formula & case & theory & remark & result \\
\hline
180° wall between polar domains on the (11$\bar{2}$0) plane of wurtzite CdS & armchair domain wall between opposite polarities, +3% biaxial strain transverse to the polar axis & r2SCAN+rVV10 & not checked against measurements & E$_{DW}$ 103.4 mJ/m²; energy barrier for domain-wall motion by one step, per unit area 66.4 mJ/m²; field needed to eliminate the energy barrier to moving the whole wall at 0 K 13 MV/cm; polarization change across the domain wall 93.7 μC/cm2 \\
180° wall between polar domains on the (21$\bar{3}$0) plane of wurtzite GaN & kinked IDB*, kink spacing 2½ cells, migrating by kink motion, +2% biaxial strain perpendicular to the polar axis & GGA-PBEsol & not checked against measurements & E$_{DW}$ 320.4 mJ/m²; energy barrier for domain-wall motion by one step, per unit area 172.2 mJ/m²; polarization change across the domain wall 253.0 μC/cm2 \\
the 180° domain wall on (31-40) in wurtzite LiI & an IDB* with a kink every 3½ cells, whose step moves those kinks, at +3% biaxial strain across the polar axis & HSE06 on r2SCAN+rVV10 geometries & not checked against measurements & E$_{DW}$ 16.7 mJ/m²; energy barrier for domain-wall motion by one step, per unit area 9.9 mJ/m² \\
180° domain wall on (100) in polar orthorhombic (Pca21) HfO$_{2}$ & half-unit-cell shift of the polar layers, tetragonal pattern preserved, -2% biaxial strain transverse to the polar axis & r²SCAN & not checked against measurements & E$_{DW}$ 555.9 mJ/m²; DW motion barrier for a uniform one-step displacement of the whole wall, O confined to its cation tetrahedron 8.7 mJ/m²; polarisation change across the wall, with oxygen remaining in its cation tetrahedron 117.5 μC/cm2 \\